Task: estimate the PBEsol result for substitutional fluorine on the carbon site (site 4 of 4) in Si2C3 (space group I-4m2, No. 119) (1 out of 30) (remark: doubtful: it includes the strain energy of another functional's geometry).
Answer: substitutional energy 0.82 eV

Task: estimate the AM05 result for substitutional bismuth on the germanium site in GeSiC2 (space group P-4m2, No. 115) (1 out of 8) (remark: doubtful: it includes the strain energy of another functional's geometry).
Answer: substitutional energy 4.39 eV